DFT results

When the band of the symmetric C-H stretch of CH3 bonded to C (mixed with the symmetric C-H stretch of CH2 bonded to C and O; one mode per cell) at the reacting site after the step O-H* + SiMe3(OEt) → O-SiMe2(OEt)* + CH4 on a-SiO2 (4.1 OH/nm²) (1.5 nm² cell) is calculated with DFT (PBEsol) (remark: not checked against measurements; one small patch, and a learned potential made the glass; the product may have lower forms), the IIR per cell (E ⊥ surface) is 3.8 km/mol.
When the band of the rock of NH2 bonded to Si (mixed with the antisymmetric Si-N stretch of NH bonded to two Si; 3 modes per cell) at the reacting site before the step N-H* + Hf(OMe)4 → N-Hf(OMe)3* + MeOH on β-Si3N4(0001) with 6.0 NH2 and 6.0 NH per nm² (1.5 nm² cell) is calculated with rev-vdW-DF2 (remark: not checked against measurements; less sure, as it couples to atoms that were held), the IIR per cell (E ⊥ surface) is 5.5 km/mol.